Computed values

triclinic NaAgP4Bi2Se12 (P1) / r2SCAN+rVV10 (remark: doubtful: it includes the strain energy of another functional's geometry) / ΔH_mix relative to NaP2BiSe6 (P21) and AgP2BiSe6 (P21) 0.344 meV per atom